Sr-In-Al compound Sr3In2Al (Pnma) by r2SCAN => principal component of the electric field gradient at the aluminum site 1.75 ×10²¹ V/m², asymmetry parameter of the electric field gradient at Al 0.46, magnitude of e²qQ/h at the Al site 6.21 MHz, highest ν_NQR(Al) 1.79 MHz
potassium lanthanum fluoride (K3LaF7) (Cm) by r2SCAN => K 3p orbital occupancy per atom 6.0, mean energy of the filled potassium 3p states measured from the Fermi level -9.71 eV, La 5d orbital occupancy per atom 0.9, mean energy of the filled lanthanum 5d states measured from the Fermi level -1.94 eV, La 4f orbital occupancy per atom 0.2, mean energy of the filled lanthanum 4f states measured from the Fermi level -1.27 eV